Calculated properties

According to r2SCAN on HSE06 geometries, the Zr_Si–H_i center in quartz (O2Si) (P3221) (charge 0, spin 1/2, about C1 symmetry, nucleus: H with 1 O at 0.98 Å, part of the defect, 2.86 Å from the atom with the most spin) (remark: this charge is never the stable one) has an isotropic hyperfine constant a of the ¹H nucleus of 66.0 MHz, a ¹H dipolar hyperfine coupling T (A∥ = a_iso + 2T) of 2.09 MHz and a Voronoi spin population of the atom of 0.026 electrons.
According to ωB97X-D3(BJ), the reactant complex of the gas-phase insertion NbI5 + SiF2 → Nb(SiF2I)I4 (singlet) has a Nb–I distance (bond broken in the reaction) of 2.81 Å, a MBO of the Nb–I bond that breaks in the reaction of 0.87, a d(Nb–Si) for the bond formed by the reaction of 3.49 Å, a niobium-silicon bond order from Mayer analysis for the bond that the reaction forms of 0.06, a d(Si–I) for the bond formed by the reaction of 2.84 Å and a silicon-iodine bond order from Mayer analysis for the bond that the reaction forms of 0.48.
According to RPBE//r2SCAN+rVV10, the reaction O-H* + MoO2Cl2 → O-MoO2Cl* + HCl (first ligand exchange) on hydroxylated wurtzite ZnO(0001) with 5.6 bridging OH/nm² (1.08 nm² slab cell) (remark: r2SCAN+rVV10 missed its lab check on barriers; a higher saddle may lie on the way; the polar slab has an unscreened field) has an apparent barrier referenced to separated reactants of -0.27 eV and a barrier for the back reaction of the adsorbed products of 0.62 eV.
According to ωB97M(2)//PBE0-D3(BJ), the gas-phase reaction As(vinyl)3 → AsH(vinyl)2 + C2H2 (remark: not checked against measurements) has a reaction enthalpy at 298 K of 157.3 kJ/mol.
According to r2SCAN+rVV10//rev-vdW-DF2, the elementary step Si2H6* → SiH3SiH2* + H* on N(CH3)2-covered Mo(110) with 2.7 preadsorbed N(CH3)2 per nm² (simulation cell of 1.12 nm² in the surface plane) (remark: the same calculation in rev-vdW-DF2 missed its lab check on clean surfaces' barriers; no saddle was found on the path; a reactant or product has no intact minimum; further bonds break past the saddle) has a maximum energy along the proposed reaction path, relative to the gas-phase reactant of -0.24 eV.
According to LAK with a full core hole on r2SCAN geometries, the mean spectrum of 8 random O atoms in InGaZnO4 (amorphous) (pristine structure from quench run 5, 1 eV line broadening, absolute energy scale set by the measured peak of ZnO) (remark: not checked against measurements; a learned potential made the glass) has a maximum cross-section σ_max of the 1st of 2 O K-edge absorption peaks of 0.96 Mb and a σ_peak (O K-edge, 2nd of 2 peaks) of 0.80 Mb.
At the PBEsol on rescaled r2SCAN geometries level, O trapped at a vacancy of Si in Pd2Si (P-62m) (the lowest of the inequivalent Si sites) (remark: not checked against measurements) shows a log10 of the vacancy concentration per host atom required to trap 50% of the O at 100 °C of -11.7, a log10 of the vacancy concentration per host atom required to trap 50% of the O at 400 °C of -6.7 and a log10 of the vacancy concentration per host atom required to trap 50% of the O at 800 °C of -4.3.
According to optB88-vdW//rev-vdW-DF2, the reaction Ni(tmeda)Cl2(g) + 5/6 Si3H8(g) → NiSi2(s) + tmeda(g) + 1/2 SiCl4(g) + 10/3 H2(g) (tmeda: tetramethylethylenediamine) (remark: this method missed its lab check, putting depositions too far uphill) has an electronic reaction energy ΔE_r of -2.07 eV, a free energy change of the reaction at 200 °C, 1 bar of each gas of -3.88 eV, a free energy change of the reaction at 300 °C, 1 bar of each gas of -4.21 eV and a free energy change of the reaction at 400 °C, 1 bar of each gas of -4.54 eV.